Computed values

When Ni₇Ge (space group Pmm2, #25) is calculated with MACE-MPA-0 (machine-learned potential), the volume is 11 Å³ per atom. When SrMgO₄ (space group C2, #5) is calculated with DFT-HSE06, the computed band gap is 5.0 eV.